optB88-vdW run on Sc7Ge2Te2 (Imm2) finished: electronic density of states near the Fermi level (within about 0.4 eV) = 1.037 states/eV per atom
HSE06 hybrid DFT run on MoRu2Si (P4/mmm), (110) facet, 6.0 Å film finished: electronic density of states near the Fermi level (within about 0.2 eV) = 0.538 states/eV per atom
HSE06 hybrid DFT run on In2Sb4O8BrCl (I4/mmm) finished: strong-absorption edge at α = 10 × 10⁴ cm⁻¹ = 3.787 eV, reflectance at 589 nm = 17.42 %, 589 nm refractive index = 2.433, extinction coefficient k at 589 nm = 0.000, 193 nm refractive index = 2.735, extinction coefficient k at 193 nm = 2.009
r2SCAN meta-GGA run on PdNi3 (P4/mmm), (110) facet, 7.3 Å film (remark: doubtful: it includes the strain energy of another functional's geometry) finished: specific surface energy = 2.05 J/m²